First-principles data

compound; case; functional; remark; result
otherwise H-covered Si(110); reaction SiH2Br2(g) → SiH2Br* + Br* (dissociative adsorption) at two bonded surface atoms (bare Si and bare Si), 1.25 nm² cell; transition-state theory on HSE06-D3(BJ)//r2SCAN+rVV10 with a ωB97M-V cluster correction; r2SCAN+rVV10 missed its lab check on barriers; "log10 of the reaction rate per free site (s⁻¹) from the gas phase at 1 Torr and 400 °C 4.2; log10 of the reaction rate per free site (s⁻¹) from the gas phase at 1 Torr and 600 °C 3.4; log10 of the reaction rate per free site (s⁻¹) from the gas phase at 1 Torr and 800 °C 3.0; log10 of the reaction rate per free site (s⁻¹) from the gas phase at 1 Torr and 1000 °C 2.7; base-10 logarithm of the forward reaction rate constant (s⁻¹) from the adsorbed complex at 400 °C 11.8; base-10 logarithm of the forward reaction rate constant (s⁻¹) from the adsorbed complex at 600 °C 11.9"
amorphous SiO2 with 4.1 F per nm²; "etch step (*O)SiF3 + CHF3(g) → *OCHF2 + SiF4(g) (CHF3 breaking the last Si-O back bond; once the site has reacted with 1 HF), at the Si that starts bonded to F at 1.56, F at 1.57, F at 1.57 and O at 1.61 Å, whose 1.61 Å bond breaks, 1.45 nm² cell"; transition-state theory on HSE06-D3(BJ)//r2SCAN+rVV10 with a ωB97M-V cluster correction; "r2SCAN+rVV10 missed its lab check on barriers; one patch of a glass that a learned potential made; one site of one small amorphous model; the surface is metastable, as it has a lower form"; "log10 of the reaction rate per free site in s⁻¹ from the gas phase at 1 Torr and 25 °C -40.2; log10 of the reaction rate per free site in s⁻¹ from the gas phase at 1 Torr and 250 °C -22.6; log10 of the reaction rate per free site in s⁻¹ from the gas phase at 1 Torr and 600 °C -13.1; log10 k (k in s⁻¹, reaction from the adsorbed state, 25 °C) -31.0; log10 k (k in s⁻¹, reaction from the adsorbed state, 250 °C) -12.6"